With r²SCAN with half a core hole, we obtain for an O atom (of a hydroxyl; neighbours In at 2.18 Å (which has 5 O), In at 2.23 Å (6 O), In at 2.52 Å (6 O); H at 0.970 Å; 0.97 Å from the defect) at interstitial H (charge +1; as a hydroxyl; nearest metals In at 2.6 Å, In at 2.6 Å, In at 2.8 Å, Ga at 3.3 Å and In at 3.3 Å) in InGaZnO<sub>4</sub> with an amorphous structure (1 eV broadening, energy scale calibrated to ZnO's measured peak) (remark: not checked against measurements; a learned potential made the glass) a X-ray absorption cross-section σ at O K-edge peak 1 of 4 of 1.51 Mb, an absolute height of the 2nd of 4 peaks in the oxygen K-edge absorption spectrum of 0.97 Mb, an O K-edge XAS peak height (absolute cross section, 3rd of 4 peaks) of 0.66 Mb and a σ<sub>peak</sub> (O K-edge, peak 4 of 4) of 0.59 Mb.